Hf1 O2 (Pca21), nitrogen–zirconium complex (N(O)–Zr(Hf)), charge state 0, total spin 1/2, O site with CN = 3 (avg. O–Hf 2.10 Å), point group ≈ C1 by HSE (remark: the electron may be partly the host's own) -> summed spin population Σρ(Hf) -0.01 electrons, summed spin population Σρ(N) 0.84 electrons, summed spin population Σρ(O) 0.17 electrons, summed spin population Σρ(Zr) -0.01 electrons
Hf1 O4 Zr1 (Pc), lanthanum–tungsten complex (La(Hf)–W(Hf)), polar orthorhombic phase, alternating Hf/Zr (001) layers, charge state -2, S = 3/2, approximately C1 symmetry by PBEsol on HSE06 geometries -> summed spin population Σρ(Hf) 0.05 electrons, summed spin population Σρ(La) 0.01 electrons, summed spin population Σρ(O) 0.71 electrons, summed spin population Σρ(W) 1.97 electrons, summed spin population Σρ(Zr) 0.26 electrons